DFT-LDA gives a substitutional K impurity at the Ti site in alpha-PbO2-type titanium dioxide (1 in 8) (remark: doubtful: it includes the strain energy of another functional's geometry) a ΔE_sub of 12.19 eV.
r2SCAN+SOC gives B substituting for Si (site 1 of 5) in Sn3Si5Ge8 (space group P3m1) (1 in 15) a ΔE_sub of 1.18 eV.
r2SCAN+D3(BJ)-ATM gives a substitutional Hf impurity at the La site in MgLa₂Zn (space group P4/mmm, #123) (1 in 16) a ΔE_sub of 1.19 eV.
DFT (r2SCAN) predicts that a substitutional Hf impurity at the Ta site in AlB2-type tantalum diboride (1 in 8) (remark: doubtful) has a ΔE_sub of -1.19 eV.
DFT (r2SCAN) gives a substitutional In impurity at the Hf site in dihafnium sulfide (space group P6₃/mmc, #194) (1 in 16) a ΔE_sub of 1.13 eV.
DFT (r2SCAN) gives a substitutional Sr impurity at the Ba site (site 3 of 3) in Ba₄Nb₂O₉ (space group P6₃/m, #176) (1 in 8) a ΔE_sub of -0.13 eV.
PET-MAD-S 1.6 (machine-learned potential) gives a substitutional Hf impurity at the Zr site in Zr₂ZnGa₃ (space group R-3m, #166) (1 in 8) a ΔE_sub of 0.41 eV.
HSE06+D3(BJ) gives a substitutional Mo impurity at the Ga site in gallium(II) sulfide (space group R-3m, #166) (1 in 14) (remark: doubtful: it includes the strain energy of another functional's geometry) a ΔE_sub of 3.14 eV.
r2SCAN+D3(BJ) gives P substituting for Se (next to 1 Ag and 3 Pt) in Pt2AgSe4 (space group P2/m) (1 in 16) a ΔE_sub of 0.50 eV.
DFT (r2SCAN) predicts that a substitutional Se impurity at the O site in sinoite (disilicon dinitride oxide) (1 in 12) (remark: doubtful: the cell isn't fully relaxed) has a ΔE_sub of 4.91 eV.
DFT (r2SCAN) predicts that a substitutional F impurity at the O site in CsZn₂BO₃Cl₂ (space group R32, #155) (1 in 12) has a ΔE_sub of 2.39 eV.
hybrid DFT (HSE06) predicts that Cu substituting for Ni (site 1 of 3) in Mg3Ni5O8 (space group R-3m) (1 in 10) (remark: not the ground state; doubtful: it includes the strain energy of another functional's geometry) has a ΔE_sub of 2.46 eV.
DFT (PBEsol) gives a substitutional Mg impurity at the Na site (next to 3 As, 1 Li and 2 Na) in Cs₂Na₃LiAs₂ (space group Pm, #6) (1 in 12) a ΔE_sub of 0.20 eV.
PET-OMat-S (machine-learned potential) predicts that Zn substituting for Ga (site 3 of 4) in InGa4P4As (space group Cm) (1 in 12) has a ΔE_sub of 0.48 eV.
PBEsol+D3(BJ) gives Bi substituting for Ge in Cu2GeSe3 (space group P31m) (1 in 6) (remark: doubtful: it includes the strain energy of another functional's geometry) a ΔE_sub of 0.13 eV.
DFT (r2SCAN) predicts that a substitutional As impurity at the Te site (site 5 of 7) in MgCd₅HgTe₇ (space group P1, #1) (1 in 14) has a ΔE_sub of 1.63 eV.